{"compound": "bare C54-phase TiSi2(001)", "system": "surface Ti atom (bonded to 7 Si, and to N of the adsorbate; 0.1 Å below the adsorbate-free surface's top heavy atom) beside intact adsorbed N2, coverage 0.64 × 10¹⁴ cm⁻²", "method": "r2SCAN ΔSCF on r2SCAN+rVV10 geometries", "remark": "its lab check passed, but had no case like this; the thin slab distorts; the surface is metastable, as it has a lower form; a bond of the surface opens", "Ti 2p3/2 BE shift from the substrate signal [eV]": 0.36, "initial-state contribution to the Ti 2p3/2 core-level shift relative to the substrate peak [eV]": 0.60, "final-state (screening) contribution to the Ti 2p3/2 binding energy shift from the substrate line [eV]": -0.24}
{"compound": "bare (100) face of TiN", "system": "surface Ti atom (bonded to 5 N and H; 0.1 Å below the adsorbate-free surface's top heavy atom) beside intact adsorbed SiHCl3, coverage 0.86 × 10¹⁴ cm⁻²", "method": "PBEsol ΔSCF on r2SCAN+rVV10 geometries", "remark": "its lab check passed, but had no case like this; at best metastable, as a reacted form is lower", "Ti 2p3/2 BE shift from the substrate signal [eV]": -0.04}
{"compound": "hydroxylated anatase TiO2(001), with 4.7 terminal OH per nm²", "system": "Ti atom (in C4H13N2OTi; bonded to 2 N and O, and to 2 O of the surface) of the adsorbed product of the step O-Ti(NMe2)3* + H2O → O-Ti(NMe2)2(OH)* + HNMe2 (earlier: Ti(NMe2)4 binds at O-H and loses NMe2 as HNMe2), coverage 0.78 per nm²", "method": "HSE06 ΔSCF on r2SCAN+rVV10 geometries", "remark": "not checked against measurements; the real surface's full reconstruction is left out; the product may have lower forms; less sure for a transition metal in a compound", "core-level Ti 2p3/2 binding-energy shift (relative to Ti bonded to 4 N in gaseous Ti(NMe2)4) [eV]": 1.18}